crystal; space group; case; functional; remark; result
Ta1 Ti1 W2; No. 99; neutral tungsten-on-titanium antisite defect (W(Ti)), 32-atom supercell; HSE06; -; density of states within about 0.4 eV of the Fermi level 0.811 states/eV per atom
Mg3Ti5BiO15; P1; close pair; r²SCAN+D3(BJ); doubtful: it includes the strain energy of another functional's geometry; interaction energy of the pair (negative for attraction) -0.764 eV
A15 Mo3Pt; -; aluminum-for-platinum substitution (Al(Pt)), site fraction 1/8; PET-MAD-S 1.6 (machine-learned potential); -; substitution energy -0.98 eV
Fe1 Ti4 Zn1; No. 123; neutral titanium monovacancy (V(Ti)) (13-fold site), 24-atom supercell; HSE06; -; density of states within about 0.4 eV of the Fermi level 0.607 states/eV per atom